Computed values

compound  space group  system  theory  remark  ⁹¹Zr principal hyperfine coupling constant of smallest magnitude [MHz]  intermediate-magnitude principal value of the ⁹¹Zr hyperfine tensor [MHz]  largest-magnitude principal value of the ⁹¹Zr hyperfine tensor [MHz]
monoclinic ZrO2  P2_1/c, no. 14  carbon-chlorine pair (C_O–Cl_O), charge -2, spin 1/2, on the O site with 4 Zr at a mean 2.21 Å and the O site with 3 Zr at a mean 2.09 Å, about C1 symmetry, nucleus: Zr with 7 O at 2.06 to 2.28 Å, 3.11 Å from the atom with the most spin  HSE06 hybrid DFT  hardly checked against measurements for such a metal; much of the isotropic part may be the PAW potential's error; the isotropic part is numerically unsure by about 3 MHz; the orbital term is left out, and may be large; the isotropic part lacks core polarization  15.9  33.5  41.1
HfZrO4  Pc  W on Hf's site next to interstitial O, polar orthorhombic phase, Hf and Zr in alternate (001) planes, charge -2, spin 1, about C1 symmetry, nucleus: Zr with 8 O at 2.06 to 2.87 Å, 3.51 Å from the atom with the most spin  HSE06 hybrid DFT  hardly checked against measurements for such a metal; the isotropic part is numerically unsure by about 3 MHz; the isotropic part lacks core polarization  -4.75  -5.32  -5.98